Calculated properties

Q: What does ωB97M(2) with measured sublimation enthalpies give for RuF5 + 5/6 Al(CH3)3 → Ru + 5/6 AlF3 + 5/2 CH3F (solid Ru, all other species gaseous) (remark: the same calculation in ωB97M-V missed its lab check)?
A: The reaction enthalpy at 298 K is -7.32 eV.

Q: What does ωB97M-V with measured sublimation enthalpies give for the reaction Ni(acac)2(g) + 13/11 SiH4(g) → Ni(s) + 13/11 SiH3OC(CH3)(CHC(CH3)(O))(g) + 4/11 CH3C(CH2)OH(g) + 13/11 C2H4(g) + 7/11 CO2(g) (acac: acetylacetonate) (remark: this method missed its lab check)?
A: The reaction enthalpy at 298 K is -0.22 eV.